Crystal, System, Functional, Remark, Result
amorphous InGaZnO₄ quenched at 3 K/ps, "In atom (bonded to 5 O at 1.98 to 2.32 Å), sample 3, generated by quenching, no defect introduced", r2SCAN, "such values missed their lab check, which had only other elements; a learned potential made the glass", C_Q (e²qQ/h) of ¹¹⁵In -270 MHz; ηQ 0.86
amorphous In-Ga-Zn oxide (In:Ga:Zn = 10:1:1), "In atom (bonded to 5 O; 3.89 Å from the defect) at interstitial H (charge +1; as a hydroxyl; nearest metals Ga at 2.4 Å, In at 2.6 Å, In at 2.9 Å, In at 3.1 Å and In at 3.3 Å)", LAK on r2SCAN geometries, "such values missed their lab check, which had only other elements; a learned potential made the glass; includes a lasting rearrangement of the glass", C_Q (e²qQ/h) of ¹¹⁵In -153 MHz
amorphous In2O3, "In atom (bonded to 5 O at 2.06 to 2.23 Å), defect-free, quenched sample 1", r2SCAN with semicore states, "such values missed their lab check, which had only other elements; a learned potential made the glass", C_Q (e²qQ/h) of ¹¹⁵In 219 MHz
"amorphous multicomponent oxide with In, Ga and Zn cations in a mole ratio of 2:1:2", "In atom (bonded to 5 O; 2.83 Å from the defect) at an O vacancy holding two H (charge +2; as one H on metal and a hydroxyl; the missing O was bonded to 1 In, 1 Ga and 2 Zn; nearest metals Zn at 1.8 Å, Zn at 2.0 Å, Ga at 2.2 Å, In at 2.9 Å and Zn at 3.3 Å)", r2SCAN, "such values missed their lab check, which had only other elements; a learned potential made the glass", C_Q (e²qQ/h) of ¹¹⁵In 216 MHz; ηQ 0.82
amorphous indium zinc oxide with an atomic In:Zn ratio of 1:2, "In atom (bonded to 5 O; 3.16 Å from the defect) at an O vacancy holding one H (charge +1; as H on metal; the missing O was bonded to 1 In and 2 Zn; nearest metals Zn at 1.9 Å, In at 2.0 Å, Zn at 2.0 Å, In at 3.2 Å and Zn at 3.3 Å)", LAK on r2SCAN geometries, "such values missed their lab check, which had only other elements; a learned potential made the glass", C_Q (e²qQ/h) of ¹¹⁵In 305 MHz
amorphous In-Ga-Zn oxide (In:Ga:Zn = 4:1:1), "In atom (bonded to 6 O; 3.17 Å from the defect) at interstitial H (charge +1; as a hydroxyl; nearest metals Zn at 2.3 Å, In at 2.6 Å, Ga at 2.7 Å, In at 2.7 Å and In at 2.9 Å)", HSE06 on r2SCAN geometries, "such values missed their lab check, which had only other elements; a learned potential made the glass; includes a lasting rearrangement of the glass", C_Q (e²qQ/h) of ¹¹⁵In -163 MHz
"amorphous multicomponent oxide with In, Ga and Zn cations in a mole ratio of 5:1:3", "In atom (bonded to 6 O; 2.60 Å from the defect) at interstitial H (charge +1; as a hydroxyl; nearest metals Zn at 2.3 Å, Zn at 2.6 Å, In at 2.6 Å, In at 2.6 Å and Ga at 2.8 Å)", LAK on r2SCAN geometries, "such values missed their lab check, which had only other elements; a learned potential made the glass", C_Q (e²qQ/h) of ¹¹⁵In 127 MHz
amorphous indium zinc oxide with an atomic In:Zn ratio of 2:1, "In atom (bonded to 5 O at 2.08 to 2.21 Å), sample 1, generated by quenching, no defect introduced", r2SCAN with semicore states, "such values missed their lab check, which had only other elements; a learned potential made the glass", C_Q (e²qQ/h) of ¹¹⁵In 316 MHz
"amorphous multicomponent oxide with In, Ga and Zn cations in a mole ratio of 3:1:1", "In atom (bonded to 6 O at 2.03 to 2.29 Å), sample 2, generated by quenching, no defect introduced", HSE06 on r2SCAN geometries, "such values missed their lab check, which had only other elements; a learned potential made the glass", C_Q (e²qQ/h) of ¹¹⁵In 201 MHz
amorphous In-Ga-Zn oxide (In:Ga:Zn = 3:2:1), "In atom (bonded to 6 O at 2.17 to 2.29 Å), defect-free, quenched sample 1", r2SCAN, "such values missed their lab check, which had only other elements; a learned potential made the glass; the sign means little, as η is near 1", C_Q (e²qQ/h) of ¹¹⁵In 80 MHz; ηQ 0.96
amorphous In-Ga-Zn oxide (In:Ga:Zn = 2:2:1), "In atom (bonded to 6 O at 2.09 to 2.27 Å), defect-free, quenched sample 5", r2SCAN, "such values missed their lab check, which had only other elements; a learned potential made the glass", C_Q (e²qQ/h) of ¹¹⁵In 157 MHz; ηQ 0.51
amorphous indium gallium oxide with an atomic In:Ga ratio of 1:5, "In atom (bonded to 6 O at 2.05 to 2.36 Å), sample 1, generated by quenching, no defect introduced", LAK on r2SCAN geometries, "such values missed their lab check, which had only other elements; a learned potential made the glass", C_Q (e²qQ/h) of ¹¹⁵In 285 MHz
amorphous indium gallium oxide with an atomic In:Ga ratio of 3:1, "In atom (bonded to 5 O; 3.92 Å from the defect) at an O vacancy (charge 0; the missing O was bonded to 2 In and 2 Ga; nearest metals Ga at 1.8 Å, In at 1.9 Å, Ga at 2.2 Å, In at 2.7 Å and Ga at 3.3 Å)", HSE06 on r2SCAN geometries, "such values missed their lab check, which had only other elements; a learned potential made the glass; it may ionize in a larger cell", C_Q (e²qQ/h) of ¹¹⁵In -217 MHz
"amorphous multicomponent oxide with In, Ga and Zn cations in a mole ratio of 3:1:2", "In atom (neighbours O at 2.05, 2.15, 2.21 and 2.50 Å; H at 1.78 Å; nearest metal Zn at 3.31 Å; 1.78 Å from the defect) at an O vacancy holding one H (charge +1; as H on metal; the missing O was bonded to 2 In and 1 Ga; nearest metals In at 2.0 Å, In at 2.4 Å, Ga at 2.4 Å, Ga at 3.2 Å and Zn at 3.5 Å)", LAK on r2SCAN geometries, "such values missed their lab check, which had only other elements; a learned potential made the glass; the sign means little, as η is near 1", C_Q (e²qQ/h) of ¹¹⁵In -241 MHz; ηQ 0.91
"amorphous multicomponent oxide with In, Ga and Zn cations in a mole ratio of 1:3:6", "In atom (bonded to 5 O; 3.35 Å from the defect) at an O vacancy holding one H (charge -1; as H on metal; the missing O was bonded to 1 In, 1 Ga and 1 Zn; nearest metals Ga at 2.1 Å, Zn at 2.3 Å, Zn at 3.1 Å, In at 3.4 Å and Zn at 3.5 Å)", HSE06 on r2SCAN geometries, "such values missed their lab check, which had only other elements; a learned potential made the glass; it may ionize in a larger cell; metals trap two of the electrons, and in HSE06 such forms are almost never as stable as charge +1", C_Q (e²qQ/h) of ¹¹⁵In 276 MHz
amorphous In-Ga-Zn oxide (In:Ga:Zn = 1:1:2), "In atom (bonded to 6 O; to 5 O without the defect; 2.53 Å from the defect) at interstitial H (charge -1; as a hydroxyl; nearest metals Zn at 2.3 Å, Zn at 2.4 Å, In at 2.5 Å, Ga at 2.6 Å and Ga at 2.8 Å)", r2SCAN, "such values missed their lab check, which had only other elements; a learned potential made the glass; it may ionize in a larger cell; metals trap two of the electrons, and in HSE06 such forms are almost never as stable as charge +1", C_Q (e²qQ/h) of ¹¹⁵In -221 MHz; ηQ 0.53
amorphous In-Ga oxide (In:Ga = 1:1), "In atom (bonded to 6 O; 2.57 Å from the defect) at interstitial H (charge -1; as a hydroxyl; nearest metals Ga at 2.5 Å, In at 2.6 Å, In at 2.8 Å, In at 2.9 Å and In at 3.0 Å)", LAK on r2SCAN geometries, "such values missed their lab check, which had only other elements; a learned potential made the glass; metals trap two of the electrons, and in HSE06 such forms are almost never as stable as charge +1; includes a lasting rearrangement of the glass", C_Q (e²qQ/h) of ¹¹⁵In -253 MHz
"amorphous multicomponent oxide with In, Ga and Zn cations in a mole ratio of 1:1:4", "In atom (bonded to 6 O at 2.11 to 2.42 Å), sample 1, generated by quenching, no defect introduced", r2SCAN with semicore states, "such values missed their lab check, which had only other elements; a learned potential made the glass; the sign means little, as η is near 1", C_Q (e²qQ/h) of ¹¹⁵In -254 MHz
amorphous indium zinc oxide with an atomic In:Zn ratio of 1:3, "In atom (bonded to 5 O and 1 H; to 5 O without the defect; 1.87 Å from the defect) at interstitial H (charge -1; as H on metal; nearest metals Zn at 1.7 Å, In at 1.9 Å, Zn at 2.6 Å, Zn at 2.8 Å and Zn at 3.2 Å)", HSE06 on r2SCAN geometries, "such values missed their lab check, which had only other elements; a learned potential made the glass; usually not the lowest form at this charge", C_Q (e²qQ/h) of ¹¹⁵In 214 MHz
amorphous indium zinc oxide with an atomic In:Zn ratio of 5:1, "In atom (bonded to 5 O at 2.10 to 2.20 Å), sample 2, generated by quenching, no defect introduced", r2SCAN, "such values missed their lab check, which had only other elements; a learned potential made the glass", C_Q (e²qQ/h) of ¹¹⁵In 229 MHz; ηQ 0.49
"amorphous multicomponent oxide with In, Ga and Zn cations in a mole ratio of 1:4:1", "In atom (bonded to 5 O at 2.03 to 2.27 Å) (the lower in coupling of 2 such), sample 2, generated by quenching, no defect introduced", HSE06 on r2SCAN geometries, "such values missed their lab check, which had only other elements; a learned potential made the glass", C_Q (e²qQ/h) of ¹¹⁵In -313 MHz